First-principles data

Within DFT-r2SCAN, N_O near the a-SiO2/a-InGaZnO4 interface (site in the amorphous SiO2 film, 0.3 Å off interface 1, bonds to 1 indium, 1 silicon and 1 zinc) (remark: one site in one model; a metastable level in HSE06; a nearby site is lower; a lower state of another sort isn't counted; includes a wider rearrangement of the stack; not converged with the cell's size; an unsure charge correction; its depth differs with its charge; the same calculation in HSE06 missed its lab check) is found to have a thermodynamic transition level ε(+5/+4) relative to the valence band maximum of amorphous InGaZnO4 of 1.34 eV and a thermodynamic transition level ε(+4/+3) relative to the valence band maximum of amorphous InGaZnO4 of 0.35 eV.